Computed values

compound & symmetry & theory & CBM effective mass [m_0] \\
\hline
orthorhombic BaSr₃H₄As₄ & #44 & DFT-HSE06 & 0.55 \\